DFT results

crystal; space group; functional; reflectance at 450 nm [%]; reflectance at 550 nm [%]; reflectance at 633 nm [%]; reflectance at 650 nm [%]
CaY2Ga6; P6/mmm; DFT (r2SCAN); 38; 45; 55; 56
HfPtGe; Pnma; DFT (r2SCAN); 47; 52; 53; 53
Sr2YPd3Sb4; P-4m2; r2SCAN+rVV10; 41; 35; 34; 34
ZrTiGe; #189; DFT (r2SCAN); 40; 47; 57; 58
MgAuZn₄; #216; DFT (r2SCAN); 75; 72; 72; 72
Ti3Ga4; I4/mmm; DFT (r2SCAN); 48; 51; 48; 49
CaSc₅Au₆; #71; DFT (r2SCAN); 30; 35; 51; 53
Sr₂RhIr₃Si₄; #115; DFT (r2SCAN); 48; 51; 58; 59
Ba₂FeInO₆; #123; r2SCAN+U; 24; 19; 19; 18
Ba₇BiSb₂O₂; #139; r2SCAN+rVV10; 31; 32; 28; 27
Ba₂ScPd₇P₃; #119; DFT (r2SCAN); 43; 47; 47; 48
CaSc₂Rh₃; #123; DFT (r2SCAN); 30; 50; 60; 61
Ca2Cu3Zn4Al; P-4m2; DFT (r2SCAN); 70; 81; 81; 80
Sc2FePtC; P4/mmm; DFT (r2SCAN); 44; 45; 44; 45
Hf₄Cu₂S; #12; DFT (r2SCAN); 42; 49; 52; 52
Ti₃SiN₄; #221; DFT (r2SCAN); 45; 66; 76; 76
KHgAs; #194; r2SCAN+rVV10; 41; 31; 29; 29
NiPtZnAl; #99; DFT (r2SCAN); 40; 48; 56; 58
Ni3Ti-type TiPt₃; -; DFT (r2SCAN); 68; 60; 60; 60
ZrNbMoIr; #216; DFT (r2SCAN); 65; 63; 57; 57
BaNiGa₃; #63; DFT (r2SCAN); 47; 54; 62; 63
MgAg₆Sn; #123; DFT (r2SCAN); 65; 77; 78; 79
Sr₂Ni₃AuSb₄; #115; DFT (r2SCAN); 37; 36; 41; 44
Y5Ge3O; P63/mcm; DFT (r2SCAN); 42; 41; 39; 38